Calculated properties

Crystal & Space group & Case & Theory & Volume [Å³ per atom] \\
\hline
K2YBiS4 & P2/m & +1.5% uniaxial strain along [100] & PBEsol & 26 \\
LaPdIrGe2 & I-4m2, no. 119 & - & BLYP & 21 \\